At the DFT-PBEsol level, In5BP6 in C2/m shows an average nearest-neighbor distance at the 6-coordinate B site of 2.348 Å.